Computed values

Task: estimate the GGA-PBE result for ZnIn2Se4 (I-4) (remark: doubtful: it includes the strain energy of another functional's geometry).
Answer: energy relative to the Aem2 phase -10.05 meV/atom